First-principles data

SiH3(NMe2) adsorbed on Si(100)-(2×1), with one F on each dimer atom (intact molecule, surface coverage 0.85 nm^-2) was studied in r2SCAN+rVV10 (remark: at best metastable, as a reacted form is lower in r2SCAN+rVV10), where its d$_{min}$(Si_ads···F_surf), nonbonded equals 3.03 Å, its largest Δd(Si-H) on adsorption equals 0.043 Å and its largest Δd(Si-N) on adsorption equals -0.013 Å.

The arsenic–oxygen complex (As$_\text{Si}$–O$_\text{i}$) in α-quartz SiO$_2$ (P3$_2$21, No. 154) (charge -1, atom: O with 1 Si at 1.70 Å and 1 As at 1.79 Å, part of the defect) was studied in HSE06 ΔSCF on r2SCAN geometries (remark: such values missed their lab check), where its O 1s binding energy shift with respect to the pristine bulk equals -2.46 eV.

Within r2SCAN+rVV10, hydroxylated α-Al$_2$O$_3$(0001) with 15.3 bridge-bonded OH per nm², after HF adsorption of 4.4 per nm² (surface unit cell of 1.37 nm²) (remark: a rebuilt layer, which a real surface needn't reach) is found to have an initial mean Bader charge of surface Al later bonded to 1 added F of 2.60 e, an average Bader charge on surface Al atoms with 1 added F, after surface modification of 2.60 e, an initial mean bond distance to back-bonded O neighbours, intact bonds, for surface Al that takes up 1 added F of 1.898 Å and a d$_{bb}$(Al–O), mean over intact back bonds, after modification, surface Al bonded to 1 added F of 1.888 Å.

Within DD-RSH-CAM, a silicon interstitial defect in monoclinic B$_4$C (Cm, No. 8) (remark: a lower state may be missing; the guest may have taken a host atom's site; this method missed its lab check) is found to have a (2+/0) defect level above the top of the valence band of 0.99 eV, a (2+/0) defect level below the bottom of the conduction band of 3.03 eV, a (0/-) defect level above the top of the valence band of 2.25 eV, a (0/-) defect level below the bottom of the conduction band of 1.77 eV, a (-/2-) defect level above the top of the valence band of 2.80 eV and a (-/2-) defect level below the bottom of the conduction band of 1.21 eV.

the ionizing collision of an electron with a free SiFClBr molecule producing SiClBr + F⁺ + 2e was studied in B2GP-PLYP-D3(BJ)//ωB97X-D3(BJ) (remark: not checked against measurements), where its minimum energy thermochemically required for the reaction at 0 K equals 22.01 eV.

Within LAK + Landauer transport, the Σ17 symmetric tilt CSL boundary with GB plane (334) and rotation axis [1$\bar{1}$0] in fcc Ir (remark: the same calculation in r2SCAN missed its lab check) is found to have an areal resistance of 0.457 fΩ m², a mean reflection coefficient for electrons of 46.3 % and a G/A (Landauer) of 1.013 ×10¹⁵ S/m².

Within rev-vdW-DF2//r2SCAN+rVV10, the reaction GaCl2* + F* + HCl(g) → GaCl3* + HF(g) at a top Ga atom (originally bonded to 3 F and 2 O) on F-terminated β-Ga$_2$O$_3$(010) (11.6 F/nm²) (surface unit cell of 1.37 nm²) (remark: not checked against measurements; a state may be metastable; the surface is metastable, as it has a lower form) is found to have a ligand uptake energy (negative = exothermic) of 0.31 eV.

Within PBE0-D3(BJ)/SMD//B3LYP-D4, aqueous-phase rupture of the Ti–N linkage in Ti(OH)$_3$-NHTi(OH)$_3$, a molecular model of surface-oxidised titanium nitride, by water alone (extra explicit H2O: 3, medium: pure water, reaction: hydrolysis) (remark: this method missed its lab check; the change with temperature is unreliable; the metal has fewer neighbors than in many solids, so may react far more easily than its film; the metal may hold too few waters; ωB97M-V's barriers on metals are below measured ones; forms with a further bridge, which can be much lower, were left out) is found to have a lg(k/s⁻¹) per bond from Eyring theory in pure H2O at 80 °C of 10.4 and a lg(k/s⁻¹) per bond from Eyring theory in pure H2O at 160 °C of 10.2.